compound  symmetry  theory  theoretical smallest valence-to-conduction band gap at the same k-point [eV]
hexagonal lead zinc selenide PbZnSe2  P6_3mc  HSE06@PBE  1.650